Compound  Space group  Case  Theory  Total spin magnetic moment of the cell [Bohr magnetons]  Highest spin moment of any atom [Bohr magnetons]
Cr5CsSe8  C2/m  neutral vacancy on the Se sublattice (VSe) (site 4 of 4), 28-atom cell  r2SCAN meta-GGA  32  3.618